Ni-Cu-In compound Ni2CuIn3 (space group P-3m1, trigonal)
functional: HSE12s
lowest Γ-point phonon frequency excluding acoustic modes (imaginary reported as negative): 77.39 cm^-1

Nb-Ni compound Nb4Ni (space group C2/m, monoclinic), constrained to the Nb4Pd lattice
functional: MACE-MPA-0 (machine-learned potential)
lowest Γ-point phonon frequency excluding acoustic modes (imaginary reported as negative): 66.85 cm^-1

ordered ZnS0.4Se0.2Te0.4 (space group Cm, monoclinic)
functional: SevenNet-0 (machine-learned potential)
lowest Γ-point phonon frequency excluding acoustic modes (imaginary reported as negative): 44.74 cm^-1

calcium rhodium platinum oxide (CaRhPtO6) (space group P312, trigonal)
functional: PBEsol
lowest Γ-point phonon frequency excluding acoustic modes (imaginary reported as negative): 154.0 cm^-1

La-Al-Ga compound LaAlGa2 (space group P-3m1, trigonal)
functional: PBEsol
lowest Γ-point phonon frequency excluding acoustic modes (imaginary reported as negative): 29.52 cm^-1

sodium aluminum iodide (space group I-4, tetragonal), constrained to the CuAlI4 lattice
functional: HSE06
lowest Γ-point phonon frequency excluding acoustic modes (imaginary reported as negative): 24.15 cm^-1

ordered CuGaS0.5Te1.5 (space group C2, monoclinic)
functional: N12
lowest Γ-point phonon frequency excluding acoustic modes (imaginary reported as negative): 59.92 cm^-1

ordered YRuGe0.5Si0.5 (space group P4mm, tetragonal), pressurized to 4 GPa
functional: PBEsol
lowest Γ-point phonon frequency excluding acoustic modes (imaginary reported as negative): 132.7 cm^-1

Ga2InAsSb2 (space group Imm2, orthorhombic), [001] axis strained uniaxially by +4.5%
functional: N12
lowest Γ-point phonon frequency excluding acoustic modes (imaginary reported as negative): 49.48 cm^-1

lithium strontium antimonide (Li4SrSb2) (space group R-3m, rhombohedral), +1.5% shear, axes [1-100] and [0001]
functional: PET-OMat-S (machine-learned potential)
lowest Γ-point phonon frequency excluding acoustic modes (imaginary reported as negative): 62.89 cm^-1

sodium gallium selenide (NaGaSe2) (space group R-3m, rhombohedral)
functional: vdW-DF-C09
lowest Γ-point phonon frequency excluding acoustic modes (imaginary reported as negative): 84.77 cm^-1

TiZnGe (space group P-6m2)
functional: HSE06
remark: doubtful: it relaxed to a cell whose proportions differ from the given one's by over 8%
lowest Γ-point phonon frequency excluding acoustic modes (imaginary reported as negative): 71.30 cm^-1

Hf-Au-Cu compound HfAuCu4 (space group F-43m, cubic), (001) biaxial strain, ε = +2%
functional: r2SCAN
lowest Γ-point phonon frequency excluding acoustic modes (imaginary reported as negative): 91.59 cm^-1

Pd-Cu compound Pd4Cu (space group I4/mmm, tetragonal)
functional: PBEsol
lowest Γ-point phonon frequency excluding acoustic modes (imaginary reported as negative): 88.95 cm^-1

tantalum oxide (Ta6O) (space group C2/m, monoclinic), (001) biaxial strain, ε = +2.4%
functional: PBEsol
lowest Γ-point phonon frequency excluding acoustic modes (imaginary reported as negative): 99.92 cm^-1

aluminium monosulfide (space group P63/mmc, hexagonal), pressurized to 3 GPa
functional: rVV10
lowest Γ-point phonon frequency excluding acoustic modes (imaginary reported as negative): 42.29 cm^-1

lanthanum indium germanide (La3In2Ge) (space group P-3m1, trigonal)
functional: MACE-MPA-0 (machine-learned potential)
lowest Γ-point phonon frequency excluding acoustic modes (imaginary reported as negative): 54.09 cm^-1

La-Ag-Pt-In compound LaAgPt2In2 (space group Cccm, orthorhombic)
functional: PET-OMAD-S (machine-learned potential)
lowest Γ-point phonon frequency excluding acoustic modes (imaginary reported as negative): -67.26 cm^-1

rock-salt barium monotelluride (space group Fm-3m, cubic), (110) biaxial strain, ε = +1.5%
functional: PET-OMat-S (machine-learned potential)
lowest Γ-point phonon frequency excluding acoustic modes (imaginary reported as negative): 76.40 cm^-1
direction-averaged lattice contribution to the thermal conductivity at room temperature: 5.043 W/m·K
orientation-averaged phonon thermal conductivity at room temperature for isotopically pure material: 5.157 W/m·K

potassium scandium oxide (KScO2) (space group R3m, rhombohedral)
functional: PBEsol
lowest Γ-point phonon frequency excluding acoustic modes (imaginary reported as negative): 112.0 cm^-1
direction-averaged lattice contribution to the thermal conductivity at room temperature: 9.315 W/m·K
κ_lat ⊥ c at room temperature: 11.02 W/m·K
c-axis phonon thermal conductivity κph at room temperature: 5.916 W/m·K
orientation-averaged phonon thermal conductivity at room temperature for isotopically pure material: 9.377 W/m·K

B4N2PAs (space group P3m1), +2.25% shear strain between [11-20] and [0001]
functional: PET-MAD-S 1.6 (machine-learned potential)
lowest Γ-point phonon frequency excluding acoustic modes (imaginary reported as negative): 137.3 cm^-1

Y3Rh2Ag (space group P4/mmm), +1.5% biaxial strain in the (001) plane
functional: r2SCAN
lowest Γ-point phonon frequency excluding acoustic modes (imaginary reported as negative): 52.34 cm^-1

Sc3C2 (space group R-3m)
functional: r2SCAN
lowest Γ-point phonon frequency excluding acoustic modes (imaginary reported as negative): 128.1 cm^-1

ordered Mg0.5Cd0.5GeAs2 (space group I-4, tetragonal), pressurized to 1 GPa
functional: HSE06
lowest Γ-point phonon frequency excluding acoustic modes (imaginary reported as negative): 58.32 cm^-1

lithium copper sulfide (LiCuS) (space group P63/mmc, hexagonal)
functional: PET-OMat-S (machine-learned potential)
lowest Γ-point phonon frequency excluding acoustic modes (imaginary reported as negative): 43.21 cm^-1

silver tin antimonide (AgSnSb) (space group F-43m, cubic)
functional: PBEsol
remark: doubtful
lowest Γ-point phonon frequency excluding acoustic modes (imaginary reported as negative): 72.22 cm^-1

Sr3SiO5 (space group P-43m)
functional: rigid-ion Morse (force field)
lowest Γ-point phonon frequency excluding acoustic modes (imaginary reported as negative): 77.35 cm^-1

Ir-Ag compound IrAg7 (space group Fm-3m, cubic), (001) biaxial strain, ε = +3%
functional: LDA
lowest Γ-point phonon frequency excluding acoustic modes (imaginary reported as negative): 60.82 cm^-1

Cu-Ir-Sn compound Cu3Ir4Sn2 (space group P-3m1, trigonal), constrained to the Cu3Ir4Ge2 lattice
functional: PBEsol
lowest Γ-point phonon frequency excluding acoustic modes (imaginary reported as negative): 73.45 cm^-1

titanium osmium silicide (TiOs2Si) (space group Fm-3m, cubic)
functional: HSE06
lowest Γ-point phonon frequency excluding acoustic modes (imaginary reported as negative): 210.7 cm^-1

ScIn2N3 (space group Imm2)
functional: PET-OMAD-S (machine-learned potential)
lowest Γ-point phonon frequency excluding acoustic modes (imaginary reported as negative): 102.1 cm^-1

Ca-La-Y-Ag compound CaLaYAg (space group P4mm, tetragonal)
functional: PET-OMat-S (machine-learned potential)
lowest Γ-point phonon frequency excluding acoustic modes (imaginary reported as negative): 65.57 cm^-1